First-principles data

Cu3SbS4 in Pmn21, As substituting for Sb, 1 in 4 / GGA-PBEsol / density of states within about 0.4 eV of the Fermi energy: 0.303 states/eV per atom
VTaC2 in P3 / HSE / density of states within about 0.4 eV of the Fermi energy: 0.344 states/eV per atom
6H-BaFeO3 in P63/mmc, Ge substituting for Fe (site 1 of 2), 1 in 6 / HSE / density of states within about 0.4 eV of the Fermi energy: 0.118 states/eV per atom / spin polarization near the Fermi level: 87.24 % / net spin magnetization integrated over the cell: 20 μ_B / maximum site-projected spin moment: 4.077 μ_B
Sr2MgAu4Ge3 in C222, Sn dopant on a Ge site (Sn_Ge) (4-fold site), 1/9 substitution / vdW-DF-cx / density of states within about 0.4 eV of the Fermi energy: 0.404 states/eV per atom